First-principles data

[scalar-relativistic r²SCAN] isolated neutral I–W diatomic system, lowest electronic state found, spin-unrestricted: net number of unpaired spins (1.8 Å apart) = 5, net number of unpaired spins (2 Å apart) = 5, net number of unpaired spins (2.2 Å apart) = 5, net number of unpaired spins (2.4 Å apart) = 5
[r²SCAN-D4/SMD//B3LYP-D4] Si(OSiH3)2F-OSiH3 + OH⁻ + N(CH3)4⁺ reaction (aqueous, Si-O cleavage, SiO2 cluster model), 3 further explicit waters, etchant at 1 mol/L, its parts already together, associative path (remark: this method missed its lab check): Gibbs energy barrier at 25 °C (largest rise from the reactants or any minimum reached first) = 40.5 kJ/mol, log10 of the Eyring rate per bond in s⁻¹ (25 °C, 1 mol/L of preassociated etchant) = 5.7
[ωB97M-V//PBE0-D3(BJ)] gas-phase reaction Zr(NHtBu)4 → Zr(NH2)(NHtBu)3 + Me2C=CH2 (remark: not checked against measurements): reaction enthalpy at 298 K = 68.0 kJ/mol, Gibbs energy of reaction at 298 K and 1 bar = 6 kJ/mol, Gibbs energy of reaction at 500 K and 1 bar = -40 kJ/mol, Gibbs energy of reaction at 700 K and 1 bar = -85 kJ/mol
[rev-vdW-DF2] adsorbed NH2 on the Co/Si-terminated (110) surface of CoSi2, 1.21 nm² cell: work function (0.8 per nm²) = 4.62 eV, mean Bader charge per adsorbate (0.8 per nm²) = -0.76 e, work function (3.3 per nm²) = 3.63 eV, mean Bader charge per adsorbate (3.3 per nm²) = -0.66 e, work function (4.9 per nm²) = 3.13 eV, mean Bader charge per adsorbate (4.9 per nm²) = -0.67 e
[DFT (r2SCAN)] amorphous InGaZnO4 with a low mass density of 5.53 g cm⁻³, In atom (bonded to 5 O; 2.59 Å from the defect) at interstitial H (charge -1; as a hydroxyl; nearest metals In at 2.6 Å, Ga at 2.6 Å, Ga at 3.1 Å, In at 3.3 Å and Ga at 3.4 Å) (remark: not checked against measurements; a learned potential made the glass; metals trap two of the electrons, and in HSE06 such forms are almost never as stable as charge +1; without the cell's charged background, about 0.2 eV higher per unit of positive charge; with the core hole its sign may differ): initial-state In 1s binding-energy shift (relative to its element's mean in the defect-free film) = 0.57 eV, initial-state In 1s binding-energy shift (relative to the same atom without the defect) = 0.34 eV
[PBEsol + Boltzmann transport with a constant mean free path] orthorhombic NaAuGe in Imm2, r2SCAN structure, axes a < b < c (remark: the same calculation in r2SCAN missed its lab check; so anisotropic that a polycrystal's value can lie far from the mean): apparent carrier density from the size of the mean Hall coefficient at 295 K = 2.32 ×10²² cm⁻³, Hall mobility at 295 K per nm of mean free path = 1.41 cm²/(V s)
[r²SCAN+rVV10] fluorinated rutile SnO2(110), with 4.7 terminal F and 4.7 bridging F per nm², after adsorbing 0.8 HF per nm², 1.29 nm² cell (remark: sensitive to the slab's thickness): number of broken back bonds in the cell = 0.0
[LAK on r²SCAN geometries] non-crystalline Ga2O3, H atom (neighbours Ga at 1.52 Å (which has 4 O); nearest O at 2.35 and 2.52 Å) at an O vacancy holding one H (charge 0; as H on metal; the missing O was bonded to 3 Ga; nearest metals Ga at 1.8 Å, Ga at 1.8 Å, Ga at 2.5 Å, Ga at 3.1 Å and Ga at 3.4 Å) (remark: a learned potential made the glass; this form is never the stable one in HSE06): net s spin on the atom (in its PAW sphere) = 0.008 electrons
[r²SCAN+rVV10] one Rh adatom on free-standing monolayer 1H-MoS2 with a 21.8° pentagon/heptagon tilt grain boundary (Mo-Mo bonded), where it lands (remark: the spin state depends on the k-mesh): Hirshfeld moment of Rh = 0.60 μB, net spin moment = 3 μB
[r²SCAN-D4//ωB97X-D3(BJ)] gas-phase oxidative addition Pt(CH3)2(cod) + SiH4 → PtH(SiH3)(CH3)2(cod), cod: 1,5-cyclooctadiene (remark: the same calculation in ωB97M-V missed its lab check on transition metals' reaction enthalpies; a species has a lower, rearranged form): reaction enthalpy at 298 K = 8.9 kJ/mol
[r²SCAN+rVV10] amorphous BN with sp² bonding, one Ar atom, at one cell's bottleneck, centred 2.09 Å from the nearest atom of the undisturbed glass, closest contact Ar to B 2.32 Å, at the transition state (remark: the glass is a bond-switching model; bonds of the glass change; counted from a lower form of the glass; one of the path's saddles is unconfirmed, so the barrier may be too low): Bader charge of Ar = -0.03 e, largest displacement of an atom of the glass = 0.55 Å, strain energy of the glass = 1.90 eV
[hybrid DFT (HSE06)] O vacancy near the amorphous-Al2O3/bixbyite-In2O3(001) interface, 1.2 Å into the amorphous Al2O3 from interface 1, total charge +1, reaction: H in the O vacancy → the vacancy + H on a nearby anion (remark: one path at one site in one model; may include a change elsewhere in the stack; not checked against measurements): forward barrier = 1.46 eV, reverse barrier = 0.54 eV, reaction energy (final less initial state) = 0.92 eV
[DD-RSH-CAM] cristobalite-like GeSe2 in I-42d, point defect Fe_Ge: distance from the Fe atom to its nearest neighbour, Se (charge -2) = 2.48 Å, displacement of the Fe atom from the lattice site (charge -2) = 0.01 Å
[r²SCAN-D4//ωB97X-D3(BJ)] electron-impact ion-pair formation from gas-phase ReF6 giving ReF5⁺ and F⁻ (remark: not checked against measurements): thermochemical threshold energy at 0 K = 11.04 eV
[PBE0-D3(BJ)/SMD//B3LYP-D4 with no outer waters] aqueous conversion of [Ta(SO4)2(OH)(H2O)3] (dodecahedral, singlet, ligand bound by 4 sulfuryl O) to [Ta(HSO4)(SO4)(OH)2(H2O)2] (pentagonal bipyramidal, singlet, ligand bound by 3 sulfuryl O, protonated at sulfuryl O), balanced by liquid water; ligand, in any protonation state: sulfate (remark: not checked against measurements): standard Gibbs energy change at 25 °C = 1.8 kJ/mol
[rev-vdW-DF2//r²SCAN+rVV10] Ge(111) with a monolayer of H (one on each outermost Ge atom), etch step (*Ge)3GeH + HF(g) + NH3(g) → (*Ge)3GeF + H2(g) + NH3(g) (HF replacing H, with NH3 as the proton's relay), 1.25 nm² cell (remark: r2SCAN+rVV10 missed its lab check on barriers): activation barrier (from the adsorbed state) = 1.14 eV, transition-state energy (relative to the separated reactants) = 0.30 eV, reverse barrier (from the adsorbed products) = 0.98 eV